{"compound": "isolated Zn⁰–Mo⁰ atom pair", "system": "lowest electronic state found, classical scattering, repulsive part of the potential, vs. center-of-mass energy", "method": "scalar-relativistic MP2", "remark": "not checked against measurements", "momentum-transfer cross section (at 100 eV) [Å²]": 4.13, "momentum-transfer cross section (at 300 eV) [Å²]": 2.55, "momentum-transfer cross section (at 1000 eV) [Å²]": 1.41, "momentum-transfer cross section (at 3000 eV) [Å²]": 0.764}
{"compound": "an O vacancy in amorphous In-Ga-Zn oxide (In:Ga:Zn = 5:1:3)", "system": "168-atom sample no. 4", "method": "DFT (r2SCAN)", "remark": "a learned potential made the glass; not checked against measurements; the RPA puts such levels lower in energy; corrected for the glass's own relaxation", "transition level below conduction band (+2/0, between each charge's most stable site) [eV]": -0.71}
{"compound": "C2H2* on the N-terminated ε-TaN(10-11) surface", "method": "RPBE//rev-vdW-DF2", "remark": "the same calculation in rev-vdW-DF2 missed its lab check", "adsorption energy (negative if bound) [eV]": -2.92, "formation energy (against CH4(g) and H2(g)) [eV]": 1.62}
{"compound": "gas-phase dissociative ionization e⁻ + SbEt → Sb + C2H5⁺ + 2 e⁻", "method": "PBE0-D3(BJ)//ωB97X-D3(BJ)", "remark": "not checked against measurements", "thermochemical threshold energy at 0 K [eV]": 10.09}